rock-salt ZrN [Fm-3m], (001) surface, 6.9 Å film by revPBE -> N(E) within ~0.2 eV of EF 0.314 states/eV per atom
Ru2Ir, (0001) slab, approximately 13 Å thick, {111} in cubic notation by revPBE -> N(E) within ~0.2 eV of EF 1.164 states/eV per atom
CsCl-type RuAl by DFT (PBE) -> N(E) within ~0.2 eV of EF 0.806 states/eV per atom, avg. Fermi velocity vF 5.484 10⁵ m/s
TiNbO4 (1 0 0) surface [#65], d_slab = 6.6 Å by vdW-DF-cx -> N(E) within ~0.2 eV of EF 0.428 states/eV per atom
Hf3Si2 (1 0 0) surface [#127], d_slab = 14.0 Å by DFT-LDA -> N(E) within ~0.2 eV of EF 0.869 states/eV per atom
L10 PdPt (1 0 1) surface, d_slab = 6.7 Å by r²SCAN+D3(BJ)-ATM -> N(E) within ~0.2 eV of EF 1.899 states/eV per atom
Zr2Rh [I4/mcm], (101) surface, 6.3 Å film by r²SCAN+SOC -> N(E) within ~0.2 eV of EF 1.206 states/eV per atom
Ti4CN (1 0 0) surface [#65], d_slab = 14.1 Å by DFT (PBEsol) -> N(E) within ~0.2 eV of EF 0.769 states/eV per atom